hydroxylated monoclinic HfO2(001), with 7.6 bridging OH per nm², reaction O-H* + O-SiH3* → (O)2SiH2* + H2 (later ligand exchange; following O-H* + SiH3(NiPr2) → O-SiH3* + HNiPr2; the grafted Si is bonded to one O of the surface), 1.06 nm² cell
functional: r2SCAN+rVV10
remark: may be largely strain
highest occupied level of the slab relative to the vacuum level after the reaction and removal of any gaseous product: -6.90 eV
slab ε_LUMO referenced to the vacuum level (after the step, any evolved gas removed): -2.32 eV
Δμ⊥ per cell after the step vs. the surface before it (positive outward, any gas product removed): 0.03 e Å

pristine GaAs(110), etch step *GaCl + HCl(g) → *GaCl-Cl + H (on 1 As), where Cl is shared with Ga (HCl splitting its H-Cl bond; once the site has reacted with 1 HCl), 1.35 nm² cell
functional: r2SCAN+rVV10
remark: its k-points omit Γ, so the gap may be too wide
E_HOMO − E_vac of the slab before reaction: -5.76 eV
E_LUMO − E_vac of the slab before reaction: -4.06 eV

fluorine-passivated Ge(100)-2×1 surface with one fluorine atom on each dimer atom, etch step (*Ge)2GeF2 + Br2(g) → (*Ge)GeBrF2 + *GeBr (Br2 breaking the Ge-Ge back bond; once the site has reacted with 1 F2), 1.28 nm² cell
functional: r2SCAN+rVV10
remark: its k-points omit Γ, so the gap may be too wide
E_HOMO − E_vac of the slab before reaction: -7.32 eV
E_LUMO − E_vac of the slab before reaction: -5.96 eV
highest occupied energy level of the slab relative to vacuum after the reaction step and removal of any gaseous product: -7.31 eV
position of the slab's lowest empty electronic level after the step and loss of any gaseous product (vacuum level set to zero): -5.93 eV

hydroxylated α-cristobalite SiO2(101) (single silanols, 4.9 OH/nm²), reaction O-Si(OEt)3* + NH2 → O-Si(OEt)2(OCHMe)* + NH3 (hydrogen abstraction by a radical; following O-H* + Si(OEt)4 → O-Si(OEt)3* + EtOH; the grafted Si is bonded to one O of the surface), 1.63 nm² cell
functional: r2SCAN+rVV10
highest occupied level of the slab relative to the vacuum level after the reaction and removal of any gaseous product: -4.22 eV
slab ε_LUMO referenced to the vacuum level (after the step, any evolved gas removed): -1.31 eV
Δμ⊥ per cell after the step vs. the surface before it (positive outward, any gas product removed): 0.00 e Å

hydroxylated α-Al2O3(0001), with 15.3 bridging OH per nm², reaction O-AlMeCl* + H2O2 → O-AlCl(OMe)* + H2O (oxidant's insertion; following O-H* + AlMe2Cl → O-AlMeCl* + CH4; the grafted Al is bonded to one O and two OH of the surface), 1.37 nm² cell
functional: r2SCAN+rVV10
E_HOMO − E_vac of the slab before the reaction step: -6.27 eV
vacuum-referenced LUMO level of the slab prior to the reaction: -1.31 eV
highest occupied level of the slab relative to the vacuum level after the reaction and removal of any gaseous product: -6.29 eV
slab ε_LUMO referenced to the vacuum level (after the step, any evolved gas removed): -1.14 eV

bare (111)-oriented bixbyite In2O3 surface, etch step *OH + *OH → *O + H2O(g) (H2O forming from OH and a neighbouring OH; once the site has reacted with 2 HBr), 1.78 nm² cell
functional: r2SCAN+rVV10
remark: the initial surface may have a lower form
E_HOMO − E_vac of the slab before reaction: -6.45 eV
E_LUMO − E_vac of the slab before reaction: -5.03 eV

H-terminated Si(110) (one H per surface Si atom), etch step (*Si)(*SiH)2Si(OH) + H2O2(g) → (*Si)(*SiH)Si(OH)2 + *SiH(OH) (H2O2 breaking the Si-Si chain bond), 1.25 nm² cell
functional: r2SCAN+rVV10
remark: its k-points omit Γ, so the gap may be too wide
E_HOMO − E_vac of the slab before reaction: -5.38 eV
E_LUMO − E_vac of the slab before reaction: -3.31 eV
highest occupied energy level of the slab relative to vacuum after the reaction step and removal of any gaseous product: -5.13 eV
position of the slab's lowest empty electronic level after the step and loss of any gaseous product (vacuum level set to zero): -3.08 eV

GaN(10-10) with each surface Ga terminated by one F and each surface N by one H, etch step *Ga + *NH + HF(g) + H2O(g) → *Ga-F + *NH-H + H2O(g) (HF splitting its H-F bond over Ga and NH, with H2O as the proton's relay), 0.99 nm² cell
functional: r2SCAN+rVV10
remark: the product has a lower form
highest occupied energy level of the slab relative to vacuum after the reaction step and removal of any gaseous product: -8.35 eV
position of the slab's lowest empty electronic level after the step and loss of any gaseous product (vacuum level set to zero): -5.45 eV
change in supercell dipole along the outward surface normal, from the pre-reaction surface to the post-reaction surface free of gaseous products: -0.14 e Å

hydroxylated monoclinic ZrO2(001), with 7.5 bridging OH per nm², reaction O-Ti(NMe2)3* + H2O → O-Ti(NMe2)2(OH)* + HNMe2 (co-reactant's ligand exchange; following O-H* + Ti(NMe2)4 → O-Ti(NMe2)3* + HNMe2; the grafted Ti is bonded to two O and one OH of the surface), 1.07 nm² cell
functional: r2SCAN+rVV10
E_HOMO − E_vac of the slab before the reaction step: -4.86 eV
vacuum-referenced LUMO level of the slab prior to the reaction: -2.34 eV
change in outward electric dipole moment per cell on forming the activated complex from the unreacted surface: -0.11 e Å